DFT results

## LaYNBr3 in C2/m
r2SCAN+rVV10 results
monolayer thickness between outermost atomic centers: 5.87 Å
centre-to-centre layer separation in the crystal: 8.11 Å
shortest interatomic distance between layers: 3.64 Å

## WGe2 in I4/mmm, dilute substitutional boron impurity at the germanium site (B_{Ge})
DFT (r2SCAN) results
enthalpy of solution at saturation: 1.91 eV
volume change: -5.6 Å³ per solute atom

## zinc-blende ZnS, diffusion of interstitial boron, q=+3
DFT (r2SCAN) results
remark: this method missed its lab check
barrier to long-range migration in 3D: 1.17 eV

## Ga2Te3 in Cc, interstitial Ga
r2SCAN+rVV10 with HSE06 band edges results
E(3+/+) - E_VBM: 0.31 eV
E_CBM - E(3+/+): 1.04 eV
E(+/0) - E_VBM: 1.33 eV
E_CBM - E(+/0): 0.02 eV
E(0/-) - E_VBM: 1.34 eV
E_CBM - E(0/-): 0.01 eV

## As2Se2S in C2/m, (001) surface plane, As termination above Se, from the bulk band edges
r2SCAN+rVV10 results
conduction band minimum below the vacuum level: 4.1 eV

## K3NdV2O8 in P21/m, (10-1) surface plane, KO3 termination above KV, from the bulk band edges
hybrid DFT (HSE06) results
remark: 4f levels left out
E_vac − E_VBM: 6.6 eV

## SbSe2 in C2/m, (31-2) surface, ending in Se over Se, Se and SbSe
r2SCAN+rVV10 results
surface formation energy: 0.3 J/m^2

## Ta4CoP in P4/mcc, (100) surface plane, Ta termination above Ta and Co
DFT (r2SCAN) results
work function Φ: 4.0 eV

## Tl3SbS3 in R3m, substitutional nitrogen impurity at the sulfur site (N_{S})
r2SCAN+rVV10 with HSE06 band edges results
remark: further charges may be stable
number of unpaired electrons in the +2 charge state: 1
number of unpaired electrons in the +1 charge state: 0.00
number of unpaired electrons in the -1 charge state: 0.00

## LuYO3 in C2, (21-1) surface plane, 3 O termination above 3 O and 3 O, from the bulk band edges
hybrid DFT (HSE06) results
conduction band minimum below the vacuum level: 1.3 eV

## Ga0.933B0.067N in P63mc, random alloy
DFT (r2SCAN) results
mean atomic volume: 11 Å³/atom

## Sr2CaP2 in Ibam, phosphorus vacancy defect (v_{P})
r2SCAN+rVV10 with HSE06 band edges results
0–0 transition energy for electron capture starting from charge state +2: 1.21 eV
lattice relaxation energy for electron capture by the +2 charge state: 0.33 eV
average phonon energy ⟨ħω⟩ for electron trapping at a defect of charge +2: 22 meV
lower limit of the Huang-Rhys parameter for electron capture at q = +2: 14.9
classical nonradiative multiphonon (NMP) barrier for electron capture in charge state +2: 0.58 eV
emission peak energy for radiative electron capture in charge state +2: 0.88 eV

## Cu2CdSiS4 in Pmn21, self-trapped electron
DFT (r2SCAN) results
remark: no self-trapped carrier was found
polaron stabilization energy: 0.00 eV

## V5Se4 in C2/m, (001) surface, ending in Se over V
DFT (r2SCAN) results
atom-projected moment m of the V atoms closest to the surface: 2.32 μB

## Sr8PtSi2O14 in C2, oxygen vacancy defect (v_{O}), on the 4c site with fractional coordinates (0.04, 0.5, 0.76)
r2SCAN with HSE06 band edges results
remark: further charges may be stable
E(+/0) - E_VBM: 1.09 eV
E_CBM - E(+/0): 2.94 eV

## scheelite SrWO4, oxygen vacancy defect (v_{O})
DD-RSH-CAM results
remark: further charges may be stable
E(2+/+) - E_VBM: 3.48 eV
E_CBM - E(2+/+): 4.45 eV
E(+/0) - E_VBM: 4.49 eV
E_CBM - E(+/0): 3.43 eV